Calculated properties

r²SCAN run on Au7Na6 in R-3m, no. 166 finished: formation energy = -0.3 eV per atom